Computed values

When monoclinic AsP (space group C2/m, no. 12) is calculated with r2SCAN+rVV10, the spectral reflectance R(λ) at 450 nm is 36 %, the spectral reflectance R(λ) at 550 nm is 34 %, the spectral reflectance R(λ) at 633 nm is 35 % and the spectral reflectance R(λ) at 650 nm is 35 %. We ran DFT (r2SCAN) on Mg4In3 (space group I4/mmm) and found that its spectral reflectance R(λ) at 450 nm is 87 %, its spectral reflectance R(λ) at 550 nm is 87 %, its spectral reflectance R(λ) at 633 nm is 86 % and its spectral reflectance R(λ) at 650 nm is 86 %.